{"formula": "Sr2Ni5PdSn", "sg": "Cm, no. 8", "xc": "HSE", "density of states within about 0.4 eV of the Fermi level [states/eV per atom]": 0.389, "energy of mixing from Sr2Pd6Sn and Sr2Ni6Sn in the C2/m structure [meV/atom]": 7.109}
{"formula": "(010) La3ScO6 surface", "sg": "Amm2, no. 38", "case": "9.3 Å thick film", "xc": "r²SCAN", "surface energy [J/m²]": 1.50}
{"formula": "(100) ErFe2Si2 surface", "sg": "I4/mmm, no. 139", "case": "7.8 Å thick film", "xc": "GGA-PBEsol", "work function [eV]": 4.20}
{"formula": "Hf2Pt2InSb", "sg": "I-42d, no. 122", "xc": "r²SCAN", "hole mass (harmonic mean over directions) [m_e]": 0.394}
{"formula": "(001) TiPd8 surface", "sg": "I4/mmm, no. 139", "case": "3.9 Å thick film", "xc": "MS-PBEl", "theoretical band gap [eV]": 0.00}
{"formula": "Ti2NbCo6Pt3", "sg": "Pm", "case": "Ni substituting for Pt (next to 8 Co, 2 Nb and 2 Ti), 1 in 6", "xc": "r²SCAN", "lattice constant a [Å]": 5.246, "lattice constant b [Å]": 3.700, "lattice constant c [Å]": 8.344, "mean distance from the doped site to its 12 nearest neighbours [Å]": 2.578, "change in volume per atom [%]": 0.747}
{"formula": "NaFeSe2O8", "sg": "C2/m, no. 12", "case": "Cl(O) defect (site 3 of 3), 1/24 substitution", "xc": "r2SCAN+rVV10", "net spin moment of the cell [μB]": 14, "largest spin moment on one atom [μB]": 3.940}
{"formula": "Si3CGe2", "sg": "C222_1, no. 20", "case": "V(Ge)^0 defect (site 2 of 2), calculated in a cell of 24 atoms", "xc": "DD-RSH-CAM", "theoretical gap between filled and empty levels [eV]": 0.164}
{"formula": "(11-20) In4AlP4Sb surface", "sg": "Cm, no. 8", "case": "6.3 Å thick film", "xc": "HSE", "theoretical band gap [eV]": 1.03}
{"formula": "Ca3Lu4O9", "sg": "R3, no. 146", "case": "Lu(i)^0 defect, calculated in a cell of 32 atoms", "xc": "HSE", "remark": "doubtful: the moment doesn't fit the electron count, so bands are partly filled on this k-mesh", "theoretical widest gap near the Fermi level [eV]": 3.859, "theoretical gap between filled and empty levels [eV]": 0.000, "net spin moment of the cell [μB]": 1.5, "largest spin moment on one atom [μB]": 0.150}
{"formula": "AgAuB2O4", "sg": "C2, no. 5", "xc": "PBEsol+D3(BJ)", "remark": "doubtful: it includes the strain energy of another functional's geometry", "energy of mixing from AgBO2 and AuBO2 in the C2/c structure [meV/atom]": -10.61}
{"formula": "(110) Pt5PdZn4 surface", "sg": "P4/mmm, no. 123", "case": "7.9 Å thick film", "xc": "HSE", "density of states within about 0.2 eV of the Fermi level [states/eV per atom]": 0.257}
{"formula": "Y6SbP2Se3", "sg": "P-1, no. 2", "case": "Cl(P) defect, 1/6 substitution", "xc": "mBEEF", "remark": "doubtful: it includes the strain energy of another functional's geometry", "substitution energy [eV]": 1.27}
{"formula": "monoclinic hafnium oxide", "case": "Ce(Hf) defect, 1/8 substitution", "xc": "HSE12s", "theoretical widest gap near the Fermi level [eV]": 4.702, "theoretical gap between filled and empty levels [eV]": 4.702, "measured": "undoped HfO2 (monoclinic, P21/c): band gap = 5.8 eV"}
{"formula": "WN2", "sg": "P6422", "case": "(11-20) surface, 9.7 Å film", "xc": "r²SCAN", "work function [eV]": 5.32}
{"formula": "(11-20) SrCaNI surface", "sg": "R-3m, no. 166", "case": "5.8 Å thick film", "xc": "GGA-PBEsol", "surface energy [J/m²]": 0.66}
{"formula": "(010) Ru2CuAl3 surface", "sg": "Cmmm, no. 65", "case": "6.2 Å thick film", "xc": "HSE", "remark": "doubtful: it includes the strain energy of another functional's geometry", "surface energy [J/m²]": 2.30}
{"formula": "La5As4Bi", "sg": "I4/mmm", "case": "(110) surface, 9.3 Å film", "xc": "HSE", "remark": "doubtful: it includes the strain energy of another functional's geometry", "surface energy [J/m²]": 0.55}
{"formula": "Pt3NiAl5", "sg": "P3m1, no. 156", "xc": "HSE", "density of states within about 0.4 eV of the Fermi level [states/eV per atom]": 0.387}
{"formula": "(10-11) Pt2PdIn4 surface", "sg": "R-3m, no. 166", "case": "10.8 Å thick film", "xc": "GGA-PBEsol", "work function [eV]": 4.11}
{"formula": "VPt4SSe9", "sg": "P3m1, no. 156", "case": "Pt(Se)^0 defect (site 9 of 9), calculated in a cell of 45 atoms", "xc": "r2SCAN+D3(BJ)", "density of states within about 0.4 eV of the Fermi level [states/eV per atom]": 0.237, "spin polarisation near the Fermi level [%]": 46.87, "net spin moment of the cell [μB]": 3.928, "largest spin moment on one atom [μB]": 1.564}
{"formula": "AgNi2Pd2Sn", "sg": "Imm2, no. 44", "xc": "GAM", "volume [Å³ per atom]": 16.0}
{"formula": "GaAlPSb", "sg": "Cm, no. 8", "xc": "HSE", "lattice constant a [Å]": 15.18, "lattice constant b [Å]": 4.094, "lattice constant c [Å]": 7.099, "density [g/cm³]": 4.231, "mean distance to the nearest neighbour [Å]": 2.454, "β of the conventional cell [°]": 117.5}
{"formula": "(001) Mg5YAg6 surface", "sg": "P2/m, no. 10", "case": "14.2 Å thick film", "xc": "OFR2", "remark": "doubtful: it includes the strain energy of another functional's geometry", "surface energy [J/m²]": 0.93}